Computed values

According to DFT (r2SCAN), YPt₃Ga₄ in P4/mmm, No. 123 has an Y 4d projected DOS at the Fermi level (states/eV per Y atom) of 0.70, a Pt 5d projected DOS at the Fermi level (states/eV per Pt atom) of 0.27, a Ga 4s projected DOS at the Fermi level (states/eV per Ga atom) of 0.062 and a Ga 4p projected DOS at the Fermi level (states/eV per Ga atom) of 0.35. According to DFT (r2SCAN), Gd2Pt3InGa4 in Cmc21 has a Gd 5d projected DOS at the Fermi level (states/eV per Gd atom) of 0.56, a Gd 4f projected DOS at the Fermi level (states/eV per Gd atom) of 0.047, a Pt 5d projected DOS at the Fermi level (states/eV per Pt atom) of 0.21, an In 5s projected DOS at the Fermi level (states/eV per In atom) of 0.069, an In 5p projected DOS at the Fermi level (states/eV per In atom) of 0.30 and a Ga 4s projected DOS at the Fermi level (states/eV per Ga atom) of 0.048. According to r2SCAN+U, BaCu₄O₄ in P4/nbm, No. 125 has a Ba 5d projected DOS at the Fermi level (states/eV per Ba atom) of 0.030, a Cu 3d projected DOS at the Fermi level (states/eV per Cu atom) of 0.30 and an O 2p projected DOS at the Fermi level (states/eV per O atom) of 0.38. According to DFT (r2SCAN), Cs₃Cu₈Se₆ in C2/m, No. 12 has a Cu 3d projected DOS at the Fermi level (states/eV per Cu atom) of 0.30 and a Se 4p projected DOS at the Fermi level (states/eV per Se atom) of 0.48. At the r2SCAN+rVV10 level, Pt₂CrS₆ in C2/m, No. 12 shows a Pt 5d projected DOS at the Fermi level (states/eV per Pt atom) of 0.17, a Cr 3d projected DOS at the Fermi level (states/eV per Cr atom) of 0.47 and a S 3p projected DOS at the Fermi level (states/eV per S atom) of 0.39. At the DFT (r2SCAN) level, Y₂MnIr₃ in P6₃/mmc, No. 194 shows an Y 4d projected DOS at the Fermi level (states/eV per Y atom) of 0.53, a Mn 3d projected DOS at the Fermi level (states/eV per Mn atom) of 0.50 and an Ir 5d projected DOS at the Fermi level (states/eV per Ir atom) of 0.56. At the DFT (r2SCAN) level, HfTiAs₂ in P6₃mc, No. 186 shows a Hf 5d projected DOS at the Fermi level (states/eV per Hf atom) of 0.43, a Ti 3d projected DOS at the Fermi level (states/eV per Ti atom) of 1.00, an As 4s projected DOS at the Fermi level (states/eV per As atom) of 0.003 and an As 4p projected DOS at the Fermi level (states/eV per As atom) of 0.042. At the DFT (r2SCAN) level, Ba₄Pd₂Cu in Cm, No. 8 shows a Ba 5d projected DOS at the Fermi level (states/eV per Ba atom) of 0.59, a Pd 4d projected DOS at the Fermi level (states/eV per Pd atom) of 0.072 and a Cu 3d projected DOS at the Fermi level (states/eV per Cu atom) of 0.029. At the DFT (r2SCAN) level, CaLaNi2Ga4 in Amm2 shows a Ca 3d projected DOS at the Fermi level (states/eV per Ca atom) of 0.33, a La 5d projected DOS at the Fermi level (states/eV per La atom) of 0.88, a La 4f projected DOS at the Fermi level (states/eV per La atom) of 0.069, a Ni 3d projected DOS at the Fermi level (states/eV per Ni atom) of 0.41, a Ga 4s projected DOS at the Fermi level (states/eV per Ga atom) of 0.043 and a Ga 4p projected DOS at the Fermi level (states/eV per Ga atom) of 0.40. According to DFT (r2SCAN), Co₄RhIr₃ in C2/m, No. 12 has a Co 3d projected DOS at the Fermi level (states/eV per Co atom) of 1.03, a Rh 4d projected DOS at the Fermi level (states/eV per Rh atom) of 0.86 and an Ir 5d projected DOS at the Fermi level (states/eV per Ir atom) of 0.97. According to r2SCAN+rVV10, CoPtSb6 in C2/m has a Co 3d projected DOS at the Fermi level (states/eV per Co atom) of 0.72, a Pt 5d projected DOS at the Fermi level (states/eV per Pt atom) of 0.33, a Sb 5s projected DOS at the Fermi level (states/eV per Sb atom) of 0.088 and a Sb 5p projected DOS at the Fermi level (states/eV per Sb atom) of 0.26. At the DFT (r2SCAN) level, Ba₃Zn₃Si₂ in Cmcm, No. 63 shows a Ba 5d projected DOS at the Fermi level (states/eV per Ba atom) of 0.70, a Zn 3d projected DOS at the Fermi level (states/eV per Zn atom) of 0.008 and a Si 3p projected DOS at the Fermi level (states/eV per Si atom) of 0.37. At the DFT (r2SCAN) level, AlSb₂O₆ in P321, No. 150 shows an Al 3p projected DOS at the Fermi level (states/eV per Al atom) of 0.018, a Sb 5s projected DOS at the Fermi level (states/eV per Sb atom) of 0.29, a Sb 5p projected DOS at the Fermi level (states/eV per Sb atom) of 0.028 and an O 2p projected DOS at the Fermi level (states/eV per O atom) of 0.12. According to DFT (r2SCAN), HfRhCu in Cmcm has a Hf 5d projected DOS at the Fermi level (states/eV per Hf atom) of 0.95, a Rh 4d projected DOS at the Fermi level (states/eV per Rh atom) of 0.24 and a Cu 3d projected DOS at the Fermi level (states/eV per Cu atom) of 0.18. At the DFT (r2SCAN) level, Mg₃PdIn₂ in Cmmm, No. 65 shows a Pd 4d projected DOS at the Fermi level (states/eV per Pd atom) of 0.12, an In 5s projected DOS at the Fermi level (states/eV per In atom) of 0.11 and an In 5p projected DOS at the Fermi level (states/eV per In atom) of 0.40. According to DFT (r2SCAN), HfTiNi4Al2 in P-6m2 has a Hf 5d projected DOS at the Fermi level (states/eV per Hf atom) of 0.69, a Ti 3d projected DOS at the Fermi level (states/eV per Ti atom) of 1.12, a Ni 3d projected DOS at the Fermi level (states/eV per Ni atom) of 0.38 and an Al 3p projected DOS at the Fermi level (states/eV per Al atom) of 0.57. According to DFT (r2SCAN), VPt₁₂Ga₃ in P4/mmm, No. 123 has a V 3d projected DOS at the Fermi level (states/eV per V atom) of 0.94, a Pt 5d projected DOS at the Fermi level (states/eV per Pt atom) of 0.73, a Ga 4s projected DOS at the Fermi level (states/eV per Ga atom) of 0.046 and a Ga 4p projected DOS at the Fermi level (states/eV per Ga atom) of 0.080. At the DFT (r2SCAN) level, Ni₉GaSn₂ in P4/mmm, No. 123 shows a Ni 3d projected DOS at the Fermi level (states/eV per Ni atom) of 0.58, a Ga 4s projected DOS at the Fermi level (states/eV per Ga atom) of 0.047, a Ga 4p projected DOS at the Fermi level (states/eV per Ga atom) of 0.12, a Sn 5s projected DOS at the Fermi level (states/eV per Sn atom) of 0.076 and a Sn 5p projected DOS at the Fermi level (states/eV per Sn atom) of 0.11. According to r2SCAN+rVV10, La₄Sb₃Se in P2/c, No. 13 has a La 5d projected DOS at the Fermi level (states/eV per La atom) of 0.45, a La 4f projected DOS at the Fermi level (states/eV per La atom) of 0.070, a Sb 5s projected DOS at the Fermi level (states/eV per Sb atom) of 0.002, a Sb 5p projected DOS at the Fermi level (states/eV per Sb atom) of 0.079 and a Se 4p projected DOS at the Fermi level (states/eV per Se atom) of 0.041. At the DFT (r2SCAN) level, CaRuP in P4/nmm, No. 129 shows a Ca 3d projected DOS at the Fermi level (states/eV per Ca atom) of 0.75, a Ru 4d projected DOS at the Fermi level (states/eV per Ru atom) of 0.60 and a P 3p projected DOS at the Fermi level (states/eV per P atom) of 0.23. At the DFT (r2SCAN) level, Ca₂AgSn₈ in P4/mmm, No. 123 shows a Ca 3d projected DOS at the Fermi level (states/eV per Ca atom) of 0.31, an Ag 4d projected DOS at the Fermi level (states/eV per Ag atom) of 0.092, a Sn 5s projected DOS at the Fermi level (states/eV per Sn atom) of 0.096 and a Sn 5p projected DOS at the Fermi level (states/eV per Sn atom) of 0.41. At the r2SCAN+rVV10 level, SrLa4Sb5 in Immm shows a Sr 4d projected DOS at the Fermi level (states/eV per Sr atom) of 0.22, a La 5d projected DOS at the Fermi level (states/eV per La atom) of 0.18, a La 4f projected DOS at the Fermi level (states/eV per La atom) of 0.099, a Sb 5s projected DOS at the Fermi level (states/eV per Sb atom) of 0.003 and a Sb 5p projected DOS at the Fermi level (states/eV per Sb atom) of 0.70. At the DFT (r2SCAN) level, La₂NiRhSn₄ in Amm2, No. 38 shows a La 5d projected DOS at the Fermi level (states/eV per La atom) of 0.55, a La 4f projected DOS at the Fermi level (states/eV per La atom) of 0.092, a Ni 3d projected DOS at the Fermi level (states/eV per Ni atom) of 0.54, a Rh 4d projected DOS at the Fermi level (states/eV per Rh atom) of 0.43, a Sn 5s projected DOS at the Fermi level (states/eV per Sn atom) of 0.038 and a Sn 5p projected DOS at the Fermi level (states/eV per Sn atom) of 0.26. At the DFT (r2SCAN) level, PaPuS3 in Pnma shows a Pa 6d projected DOS at the Fermi level (states/eV per Pa atom) of 0.13, a Pa 5f projected DOS at the Fermi level (states/eV per Pa atom) of 0.79, a Pu 6d projected DOS at the Fermi level (states/eV per Pu atom) of 0.13, a Pu 5f projected DOS at the Fermi level (states/eV per Pu atom) of 0.95 and a S 3p projected DOS at the Fermi level (states/eV per S atom) of 0.030.